HSE06 gives Pd5Cu4 in I4/mmm (+2% biaxial strain in the (100) plane) a density of electronic states g(E) within roughly 0.2 eV on either side of the Fermi level of 0.328 states/eV per atom, an E_strained − E_unstrained of 7.754 meV/atom and a mean biaxial stress (tension positive) of 4.441 GPa.

r²SCAN predicts that IrSn2 in Fm-3m ((110) biaxial strain, ε∥ = +1.5%, ε⊥ = 0) has a density of electronic states g(E) within roughly 0.2 eV on either side of the Fermi level of 0.429 states/eV per atom, a mean magnitude of the group velocity on the Fermi surface of 7.697 10⁵ m/s, an E_strained − E_unstrained of 7.854 meV/atom and a mean biaxial stress (tension positive) of 3.867 GPa.

r2SCAN-L predicts that Rb2Sc2Bi2S in I4/mmm has a density of electronic states g(E) within roughly 0.2 eV on either side of the Fermi level of 0.213 states/eV per atom.

rVV10 gives Br in Immm a density of electronic states g(E) within roughly 0.2 eV on either side of the Fermi level of 0.579 states/eV per atom, a mean magnitude of the group velocity on the Fermi surface of 8.067 10⁵ m/s, a polycrystalline shear modulus in the Voigt-Reuss-Hill approximation of 13.27 GPa, a Hill-averaged Young's modulus of 34.11 GPa and a Poisson's ratio (Voigt–Reuss–Hill average) of 0.286.

TPSS predicts that La2Mo2C3 in C2/m has a density of electronic states g(E) within roughly 0.2 eV on either side of the Fermi level of 0.409 states/eV per atom.

HLE17 predicts that Fe6Sc2N in P4/mmm has a density of electronic states g(E) within roughly 0.2 eV on either side of the Fermi level of 0.506 states/eV per atom, a near-EF spin polarization of -72.41 % and a largest atomic spin magnetic moment of 2.496 Bohr magnetons.

GGA-PBEsol predicts that TiW2Ge2 in P4/mbm (at the lattice parameters of TiTa2Ge2) has a density of electronic states g(E) within roughly 0.2 eV on either side of the Fermi level of 0.732 states/eV per atom.

r²SCAN predicts that Lu2Pt3Pd3 in Pmmm has a density of electronic states g(E) within roughly 0.2 eV on either side of the Fermi level of 0.698 states/eV per atom.